Computed values

According to PET-OMat-S (machine-learned potential), MgMnSe2 (P4/nmm) (2:2 superlattice) (remark: not the ground state) has a volume per atom of 20.7 A^3/atom.
At the r2SCAN level, BaHMgSb (P4/nmm) shows a volume per atom of 25.8 A^3/atom.